First-principles data

Calculations on Mn on Ga's site next to O on N's site in wurtzite GaN (P63mc) (charge +1, spin 2, about Cs symmetry, nucleus: N with 1 Mn at 1.93 Å and 3 Ga at 1.97 to 1.98 Å, 1.93 Å from the atom with the most spin) with DD-PBE0 on HSE06 geometries yield an isotropic hyperfine parameter A_iso of ¹⁴N of -2.83 MHz, a dipolar hyperfine coupling T of ¹⁴N (A∥ = A_iso + 2T) of -1.53 MHz, a C_Q(¹⁴N) of 0.98 MHz and an atomic spin population (Voronoi partitioning) of -0.060 electrons.

Calculations on the aqueous cleavage of the Hf-N bond of HfF3-NH2 (a cluster model of the oxidised surface of a nitride of Hf) by F⁻ (3 further explicit waters, etchant at 1 mol/L, a path on which the metal first binds the new group) with LC-ωPBE-D3(BJ)/SMD//B3LYP-D4 (remark: this method missed its lab check; the metal has fewer neighbors than in many solids, so may react far more easily than its film; the metal may hold too few waters; ωB97M-V's barriers on metals are below measured ones) yield a Gibbs free energy of activation ΔG‡ at 25 °C for the greatest climb from the reactants or any previously reached minimum of 56.6 kJ/mol and a log10(k_Eyring/s⁻¹) per bond at 25 °C with 1 mol/L etchant of 2.9.

With PBEsol on r2SCAN geometries, we obtain for an extra Ag atom in amorphous Zr2Al2O7 (mean over cells' lowest sites) (remark: not checked against measurements; a learned potential made the glass) an E(+2/+1) - E_VBM of 0.43 eV.

Calculations on a pair made of a Ga-on-As antisite defect and H at an interstitial site in cubic GaAs (charge -1, Cs symmetry) with RPBE at r2SCAN's lattice (remark: the cell may be too small) yield an average H–Ga bond length (2 bonds of the defect H, 64-site supercell, single k-point) of 1.679 Å.

With r2SCAN molecular dynamics, we obtain for one impact of a neutral 25 eV Ar atom on α-cristobalite SiO2(101) with 2.4 OSiMe3 and 2.4 OH per nm² (incident along the normal, aimed at a point 0.1 Å from the highest Si atom, on a line that passes 0.87 Å from H 2.2 Å above the top and 1.28 Å from C 1.2 Å above the top, slab at 0 K, at the moment of the greatest force on the projectile) (remark: the total energy wasn't well conserved; one trajectory, not a mean) a kinetic energy E_kin of the bombarding particle of 3.82 eV.

Calculations on the band of the antisymmetric N-C stretch of CH3 bonded to N (mixed with the rock of CH3 bonded to N; the higher in wavenumber of 2 such; 4 modes per cell) at the reacting site after the step Ta(NMe2)5 → Ta(NMe2)4* + NMe2* on pristine Ru(0001) (1.0 nm² cell) with r2SCAN+rVV10 (remark: such values missed their lab check in r2SCAN+rVV10; the product may have lower forms) yield an intensity-weighted harmonic frequency ΣI_iω_i/ΣI_i of 1161 cm^-1.

Calculations on the aqueous cleavage of the Sn-O bond of Sn(OH)3-OSn(OH)3 (a cluster model of SnO2) by HF2⁻ (4 further explicit waters, etchant at 1 mol/L, a path on which the metal first binds the new group) with ωB97M-V/SMD//B3LYP-D4 (remark: this method missed its lab check; includes the metal's uptake of water; the metal may hold too few waters; forms with a further bridge, which can be much lower, were left out) yield a ΔG of the product complex vs. separated reactants (25 °C) of -142.0 kJ/mol.

With r2SCAN+rVV10, we obtain for the band of the umbrella of GeH3 bonded to Si (mixed with the umbrella of GeH3 bonded to Ge; one mode per cell) at the reacting site after the step Ge2H6(g) → GeH3* + GeH3* (at two bonded surface atoms (bare Si and bare Ge)) on otherwise H-covered Si(110) (1.3 nm² cell) (remark: not checked against measurements; the product may have lower forms) an infrared intensity I_⊥ (per cell, field perpendicular to the surface plane) of 120 km/mol.

Calculations on an O-vacancy complex in diamond (C) (charge +1, spin 1/2, about Cs symmetry, nucleus: O with 3 C at 1.54 Å, part of the defect, 2.75 Å from the atom with the most spin) with PBEsol on HSE06 geometries (remark: may be spin-contaminated) yield an isotropic hyperfine interaction with the oxygen-17 nucleus of 3.98 MHz, an A_dip(¹⁷O) (A∥ = A_iso + 2A_dip) of -0.76 MHz, a ¹⁷O quadrupolar coupling constant C_Q of 12.3 MHz and an atomic spin population (Voronoi partitioning) of 0.008 electrons.

Calculations on hydrolysis of the Si–Si bond in the SiGe cluster model SiF3-Si(SiH3)(GeH3)2 in aqueous solution (3 further explicit waters, in pure water, associative path) with r2SCAN-D4/SMD//B3LYP-D4 (remark: this method missed its lab check) yield a Gibbs free energy of activation ΔG‡ at 25 °C for the greatest climb from the reactants or any previously reached minimum of 66.4 kJ/mol and a log10 of the Eyring rate constant per bond (s⁻¹) in pure water at 25 °C of 1.2.

With HSE06 ΔSCF, we obtain for an O atom (bonded to 2 Al at 1.79 to 1.80 Å and 1 Ga at 1.90 Å; 1.3 Å into the amorphous Al2O3 from the interface) in a stack of a-Al2O3/a-In3GaZn2O8 stack (remark: atoms' shifts narrowly missed their lab check; one small model of the interface) an O 1s CLS vs. mean BE inside a-Al2O3 of 0.41 eV.

With PBE0-D3(BJ)/SMD//B3LYP-D4, we obtain for the aqueous cleavage of the Sn-O bond of Sn(CH3)(OH)2-OSn(OH)2CH3 (a cluster model of a tin-oxo resist) by HF2⁻ with NH4⁺ (3 further explicit waters, etchant at 1 mol/L, its parts already together, a path on which the metal first binds the new group) (remark: this method missed its lab check; includes the metal's uptake of water; the metal may hold too few waters; forms with a further bridge, which can be much lower, were left out) a Gibbs energy ΔG at 25 °C of the third intermediate referenced to the separated reactants (uncleaved bond, new ligand other than water at the metal centre) of -51.0 kJ/mol, a free energy of the Sn–O bond-breaking transition state TS4 relative to the isolated reactants at 25 °C of -26.1 kJ/mol and a ΔG of the product complex vs. separated reactants (25 °C) of -43.6 kJ/mol.